Simulation summary

## half-Heusler ZrPdGe(1 1 0) slab (F-43m, no. 216), d_slab = 4.3 Å
r2SCAN results
E_vac − E_VBM: 4.04 eV

## monoclinic ordered In0.4Ga0.4Al0.2N(1 0 0) slab (C2, no. 5), d_slab = 3.7 Å
PBEsol results
E_vac − E_VBM: 5.16 eV

## Ag2Ga2SSe3 (C2), (100) surface, 5.4 Å film
r2SCAN+D3(BJ) results
E_vac − E_VBM: 6.22 eV

## RbNaCdO2, (001) film, about 7 Å thick (on the ordered crystal's own axes), with Cs for the outermost Rb
r2SCAN results
E_vac − E_VBM: 3.51 eV

## tetragonal Cs2MoOBr5(1 0 0) slab (I4mm, no. 107), d_slab = 15.0 Å
LDA results
E_vac − E_VBM: 5.37 eV

## trigonal Sc2CF2 (P-3m1, no. 164), freestanding sheet, 2 monolayers
r2SCAN+D3(BJ) results
E_vac − E_VBM: 4.99 eV

## CuIn2AsS2 (I-4m2), (100) surface, 8.1 Å film
HSE12 results
E_vac − E_VBM: 5.37 eV

## rhombohedral BaHfS3 (barium hafnium sulfide) (R-3c, no. 167), (10-10) surface, d_slab = 8.1 Å
r2SCAN results
E_vac − E_VBM: 6.28 eV

## monoclinic ordered In0.4Al0.6As(0 1 0) slab (Cm, no. 8), d_slab = 4.1 Å
mBEEF results
E_vac − E_VBM: 5.84 eV

## orthorhombic ordered Ge0.75Si0.25(0 1 0) slab (Pmc2_1, no. 26), d_slab = 20.6 Å, hydrogen termination
r2SCAN results
E_vac − E_VBM: 4.29 eV

## CdO (P63/m), (0001) surface, 5.6 Å film
r2SCAN results
E_vac − E_VBM: 5.80 eV

## orthorhombic AuInTe2 (Pccm, no. 49), freestanding sheet, 4 monolayers
r2SCAN+rVV10 results
E_vac − E_VBM: 5.43 eV

## Ga3AlAs3Sb (R3m), (11-20) surface, 10.2 Å film
PBEsol results
E_vac − E_VBM: 4.86 eV

## monoclinic Ga2Si2O7(0 1 0) slab (P2_1/c, no. 14), d_slab = 4.7 Å
LDA results
E_vac − E_VBM: 7.51 eV

## CdSn4Te5 (I4/m), (100) surface, 14.8 Å film
HSE06 results
E_vac − E_VBM: 4.32 eV

## trigonal CdCo2F6(10-11) slab (P-31m, no. 162), d_slab = 13.2 Å
r2SCAN results
E_vac − E_VBM: 5.84 eV

## tetragonal Fr2RbNbTe4(1 0 0) slab (I-42m, no. 121), d_slab = 9.2 Å
r2SCAN results
remark: doubtful: the cells may differ in a second way, such as a distortion that only some of them made, so their differences needn't come from the stated change
E_vac − E_VBM: 4.96 eV

## orthorhombic GeTe (germanium telluride) (P2_12_12_1, no. 19), freestanding sheet, 1 monolayer
LDA results
E_vac − E_VBM: 4.80 eV

## tetragonal GaMoO4F(1 0 0) slab (P4/nmm, no. 129), d_slab = 13.6 Å
PBEsol results
E_vac − E_VBM: 8.06 eV

## orthorhombic MoSSe (Pmmn, no. 59), freestanding sheet, 1 monolayer
HSE06+D3 results
E_vac − E_VBM: 5.99 eV

## NaAcPo2 (R-3m), (10-10) surface, 8.3 Å film
HSEsol results
E_vac − E_VBM: 4.71 eV

## BSe (boron monoselenide), freestanding sheet
r2SCAN+D3(BJ)-ATM results
E_vac − E_VBM: 5.86 eV

## HfS2 (hafnium disulfide), titanium atom occupying a hafnium lattice site in a sheet, 11.1% Ti doping
sX-LDA results
E_vac − E_VBM: 6.80 eV

## ZrTeSe4 (P2/m), sheet, 1 layer
r2SCAN+D3(BJ) results
E_vac − E_VBM: 5.85 eV

## monoclinic BaScTe3(1 1 0) slab (C2/m, no. 12), d_slab = 11.0 Å
HISS+SOC results
E_vac − E_VBM: 4.55 eV

## trigonal SrCa2Te3(10-10) slab (P-3m1, no. 164), d_slab = 11.8 Å
LDA results
E_vac − E_VBM: 3.65 eV

## Li4BaBi2 (R-3m), (11-20) surface, 12.1 Å film
HSE06 results
E_vac − E_VBM: 4.01 eV

## orthorhombic Ag2SiS3(1 0 0) slab (Cmc2_1, no. 36), d_slab = 11.4 Å
LAK results
E_vac − E_VBM: 5.99 eV

## monoclinic CuAlSeTe(0 1 0) slab (Cc, no. 9), d_slab = 8.2 Å
HISS results
E_vac − E_VBM: 6.11 eV

## monoclinic CuBiO3(0 0 1) slab (P2_1/c, no. 14), d_slab = 16.7 Å
HSE06 results
E_vac − E_VBM: 6.26 eV

## MoInO4 (P21/c), (001) surface, 7.3 Å film
TASK results
E_vac − E_VBM: 6.51 eV

## tetragonal CdZn2O3(1 0 0) slab (I-4m2, no. 119), d_slab = 9.9 Å
r2SCAN results
E_vac − E_VBM: 5.80 eV